Calculated properties

Formula, System, Functional, Remark, "q(E_F = E_VBM), 4H-SiC [e]", Most stable charge state when E_F lies at the CBM of 4H-SiC [e]
interstitial C near the nitrided SiO2/4H-SiC(11-20) interface, "bonded to 1 C + 2 Si at q = +2 and to 4 Si at q = -2, 4H-SiC, 0.9 Å from interface 2", TASK, one site in one model; shallow levels aren't counted; the defect moves or rebonds away from this site, 1, -2